Task: estimate the r²SCAN result for tI-Sn₅ZnNa₂.
Answer: ΔEf -0.17 eV per atom

Task: estimate the r2SCAN+U result for MnZnO₃ (R3̄).
Answer: bulk elastic modulus 192 GPa

Q: What does r²SCAN give for orthorhombic perovskite RhSrO₃?
A: The ΔEf is -1.84 eV per atom.

Task: estimate the r²SCAN result for FeTi6SbO16 (C2/m).
Answer: elastic shear modulus 115 GPa and E 295 GPa

Task: estimate the BSE on r2SCAN result for CaAl3(NO2)F12 (R-3m).
Answer: linear dichroism at the N 1s absorption edge 23.15 Mb and BSE core-exciton binding energy of the first N K-edge peak 10.2 eV

Task: estimate the r²SCAN result for the BiZn₂Sb₃ (104) surface (P4₁) (remark: may be polar).
Answer: surface energy σ 0.43 J m⁻²

Q: What does r²SCAN give for VSc₂₃O₃₂ (P4/mmm) (remark: the magnetic order is undecided)?
A: The net magnetic moment μ is 0.02 μB per atom.

Q: What does r²SCAN give for CoMgSrH₆ (P4/nmm) (remark: the magnetic order is undecided)?
A: The site magnetic moment (max.) is 0.38 μB, the μ_0M_s is 0.00 T, the magnitude of the spin polarisation P at the Fermi energy is 0.00 % and the magnetic energy difference ΔE = E_other − EFM (lowest-energy other order) is -7 meV per magnetic atom.

Q: What does r2SCAN+rVV10 give for SrPb3Se4 (Pm-3m)?
A: The calculated electronic band gap is 0.69 eV.

Q: What does Boltzmann equation in r2SCAN give for Zn2PdO3 (P-4m2) (temperature: 300)?
A: The average frequency-normalised phonon linewidth at room temperature (Boltzmann transport, r2SCAN) is 0.62 % and the relative coherence contribution to the lattice thermal conductivity at room temperature (BTE, r2SCAN) is 1.49 %.

Q: What does HSE06+D3 give for (SF3)(BF4) (R3m)?
A: The net magnetic moment μ is 0.00 μB per atom.

Q: What does r²SCAN give for Ga₅InN₆ (Pmc2₁)?
A: The ΔEf is -0.53 eV per atom.